{"formula": "InZnCuRh", "sg": "F-43m", "xc": "r²SCAN", "calculated band gap [eV]": 0.0}
{"formula": "GaPt2Ge", "sg": "P21/m", "xc": "r²SCAN", "Ge 4s orbital occupancy per atom": 1.5, "band center ε_4s − EF of occupied Ge states [eV]": -9.22, "Ge 4p orbital occupancy per atom": 2.6, "band center ε_4p − EF of occupied Ge states [eV]": -4.43}
{"formula": "BiDy2K3Te6", "sg": "C2/m", "xc": "r2SCAN+rVV10", "conduction-band effective mass [m_0]": 0.98}
{"formula": "AlNi2O4", "sg": "Fd-3m", "xc": "HSE06", "maximum magnitude of the atomic-sphere moment μ(Ni) [μB]": 1.49}
{"formula": "double perovskite TiMnLa2O6", "xc": "r2SCAN+U", "La 5d orbital occupancy per atom": 1.2, "occupied La 5d band center relative to the valence band maximum [eV]": -3.99, "La 4f orbital occupancy per atom": 0.2, "occupied La 4f band center relative to the valence band maximum [eV]": -3.01, "Mn 3d orbital occupancy per atom": 5.2, "occupied Mn 3d band center relative to the valence band maximum [eV]": -2.46}
{"formula": "AgY2", "sg": "Pnma", "xc": "r²SCAN", "spectral width of the indefinite-permittivity range [eV]": 0.00, "mean interband ε″ (800–2500 nm)": 31}
{"formula": "In6Ag3Ba2", "sg": "P-62m", "xc": "r²SCAN", "DOS at the Fermi level [per eV per atom]": 0.40}
{"formula": "C3H9AsN6O4", "sg": "P-1", "xc": "HSE06", "calculated min. direct gap [eV]": 5.82, "calculated Eg (with SOC) [eV]": 5.65}
{"formula": "Pt5Cr3", "sg": "Cmmm", "xc": "r2SCAN with spin–orbit coupling", "anisotropy constant K [MJ/m³]": 3.84, "magnetic anisotropy energy (MAE) [meV per magnetic atom]": 0.93, "anisotropy field [T]": 31, "magnetic hardness parameter κ": 6.98, "theoretical maximum energy product [kJ/m³]": 20, "spin part of the magnetisation [T]": 0.31}
{"formula": "Ni3HfP2", "sg": "C2/m", "xc": "r²SCAN", "density of states at the Fermi energy including spin-orbit interaction [per eV per atom]": 0.45, "cohesive energy per atom with spin-orbit coupling (SOC) [eV atom⁻¹]": 5.26}
{"formula": "Pd5Ca", "sg": "P6/mmm", "xc": "r²SCAN", "reflectance (λ = 450 nm) [%]": 57, "reflectance (λ = 550 nm) [%]": 63, "reflectance (λ = 633 nm) [%]": 66, "reflectance (λ = 650 nm) [%]": 67}
{"formula": "Zn6Co6Sc", "sg": "Immm", "xc": "r²SCAN", "volume [Å³/atom]": 13}
{"formula": "Ta2Co3Au2", "sg": "R-3m", "xc": "r²SCAN", "ωp [eV]": 3.03, "root-mean-square Fermi velocity [×10⁵ m/s]": 3.30, "product of electrical resistivity ρ and carrier mean free path λ [×10⁻¹⁶ Ω m²]": 18.6, "smallest principal plasma frequency [eV]": 2.92, "maximum plasma frequency [eV]": 3.24, "resistivity × MFP along the best axis [×10⁻¹⁶ Ω m²]": 17.5}
{"formula": "Cu3Pt2Y", "sg": "P6/mmm", "xc": "r²SCAN", "shortest Cu–Cu bond length [Å]": 2.55, "NN Pt–Cu separation [Å]": 2.59, "NN Y–Pt separation [Å]": 2.94}
{"formula": "Nb2AuCuS4", "sg": "P-3m1", "xc": "r²SCAN", "ΔEf [eV atom⁻¹]": -0.9}
{"formula": "C12H10O12Pb3", "sg": "C2/c", "xc": "r2SCAN+rVV10", "conduction-band effective mass along a [m_0]": 1.7, "electron effective mass along b [m_0]": 4.3, "conduction-band effective mass normal to the (001) plane [m_0]": 4.5}
{"formula": "MgRh5Zn6", "sg": "Immm", "xc": "r²SCAN", "optical absorption per unit volume of a small spherical particle in water between 400 and 700 nm [μm²/μm³]": 20, "optical absorption per unit volume of a small spherical particle in water between 700 and 1350 nm [μm²/μm³]": 5.3}
{"formula": "alpha-lithium amidoborane (LiBNH5)", "xc": "HSE06", "calculated min. direct gap [eV]": 6.14, "calculated Eg (with SOC) [eV]": 5.67}
{"formula": "C16H10F4O2S2", "sg": "C2/c", "xc": "r2SCAN+rVV10 shifted to the HSE06 gap", "index of refraction at 589 nm for light polarized 25° from the c-axis": 1.65, "b-axis refractive index at 589 nm": 1.86, "n (λ = 589 nm, E at 46° to a)": 2.29}
{"formula": "CrNaP2S7", "sg": "C2", "xc": "HSE06", "calculated band gap [eV]": 3.0}
{"formula": "PdNiW", "sg": "Cmcm", "xc": "r²SCAN", "ωp [eV]": 5.49, "root-mean-square Fermi velocity [×10⁵ m/s]": 5.08, "product of electrical resistivity ρ and carrier mean free path λ [×10⁻¹⁶ Ω m²]": 8.93, "smallest principal plasma frequency [eV]": 3.67, "maximum plasma frequency [eV]": 7.43, "resistivity × MFP along the best axis [×10⁻¹⁶ Ω m²]": 5.39}
{"formula": "Sn6Pd6Ca", "sg": "Immm", "xc": "r²SCAN", "reflectance (λ = 450 nm) [%]": 55, "reflectance (λ = 550 nm) [%]": 56, "reflectance (λ = 633 nm) [%]": 57, "reflectance (λ = 650 nm) [%]": 56}
{"formula": "ZrAsP", "sg": "Pnma", "xc": "r²SCAN", "ΔEf [eV atom⁻¹]": -1.0}
{"formula": "BaMg3(P2O7)2", "sg": "P21/c", "xc": "r²SCAN", "volume [Å³/atom]": 12}
{"formula": "Al2GaTi2", "sg": "P4/m", "xc": "r²SCAN", "NN Ti–Ga separation [Å]": 2.66, "shortest Al–Al bond length [Å]": 2.68, "NN Ga–Al separation [Å]": 2.76}
{"formula": "C12H20CuN12Na2O18", "sg": "P-1", "xc": "r2SCAN+rVV10 shifted to the HSE06 gap", "n (λ = 589 nm, E at 26° to a)": 1.45, "refractive index at 589 nm for light polarized at 28° to b": 1.74, "index of refraction at 589 nm for light polarized 55° from the c-axis": 1.75}
{"formula": "FeH2Br5", "sg": "P21/m", "xc": "r2SCAN+U+rVV10", "conduction-band effective mass [m_0]": 8.30}
{"formula": "Pt3PdBa2As4", "sg": "P-4m2", "xc": "r²SCAN", "interband contribution to ε2 at 0.5 eV": 40, "interband contribution to ε2 at 0.75 eV": 28, "interband contribution to ε2 at 1 eV": 25, "interband contribution to ε2 at 1.25 eV": 24, "interband contribution to ε2 at 1.5 eV": 17, "interband contribution to ε2 at 2 eV": 8.7}
{"formula": "CrS2", "sg": "Fd-3m", "xc": "r²SCAN", "electric field gradient Vzz at Cr [×10²¹ V/m²]": 1.56, "EFG asymmetry (Cr)": 0.00, "magnitude of CQ(Cr) [MHz]": 5.68, "highest Cr NQR frequency [MHz]": 2.84, "electric field gradient Vzz at S [×10²¹ V/m²]": -1.79, "EFG asymmetry (S)": 0.00}
{"formula": "GaAgMg", "sg": "P-62m", "xc": "r²SCAN", "optical absorption per unit volume of a small spherical particle in water between 400 and 700 nm [μm²/μm³]": 8.3, "optical absorption per unit volume of a small spherical particle in water between 700 and 1350 nm [μm²/μm³]": 3.8}
{"formula": "Mo2Dy5O12", "sg": "C2", "xc": "r2SCAN+U", "AFM transition temperature TN with 4f local moments omitted [K]": 3.7, "mean-field ordering temperature excluding 4f moments [K]": 12, "Weiss temperature neglecting the 4f magnetic moments [K]": -11, "energy span of the magnon dispersion [meV]": 7.0, "maximum magnon velocity v_max [km/s]": 5.1, "minimum spin-wave velocity [km/s]": 0.25}
{"formula": "SrMgIn2I6", "sg": "R3", "xc": "r2SCAN+rVV10", "electric field gradient Vzz at Sr [×10²¹ V/m²]": 1.28, "EFG asymmetry (Sr)": 0.00, "magnitude of CQ(Sr) [MHz]": 9.46, "highest Sr NQR frequency [MHz]": 1.58, "electric field gradient Vzz at Mg [×10²¹ V/m²]": 0.07, "EFG asymmetry (Mg)": 0.00}